formula; symmetry; system; functional; remark; E_surf [J m-2]
CsKNaP; P-3m1; (10-10) surface, 9.0 Å film; r2SCAN+D3(BJ); -; 0.4
TiTaW2; Imm2; (010) surface, 4.5 Å film; r2SCAN+rVV10; doubtful: it includes the strain energy of another functional's geometry; 3.1
trigonal Ti3Pd4In2; P-3m1; (10-10) surface plane, 7.7 Å film; PBEsol+SOC; doubtful: it includes the strain energy of another functional's geometry; 1.6
tetragonal Ta5W3; P4/mmm; (110) surface plane, 6.8 Å film; HSE06 hybrid DFT; doubtful: it includes the strain energy of another functional's geometry; 3.1
Mg3VRh4; P4/mmm; (110) surface, 10.8 Å film; HSE06 hybrid DFT; doubtful: it includes the strain energy of another functional's geometry; 1.6
tetragonal Y3NbRu4; P4/mmm; (110) surface plane, 6.9 Å film; r2SCAN meta-GGA; -; 1.8
hexagonal Laves phase Be2Re; -; (10-10) surface plane, 7.5 Å film; r2SCAN meta-GGA; -; 3.9
tetragonal Hf4TaN4; I4/m; (101) surface plane, 11.4 Å film; HSE06 hybrid DFT; doubtful: it includes the strain energy of another functional's geometry; 2.6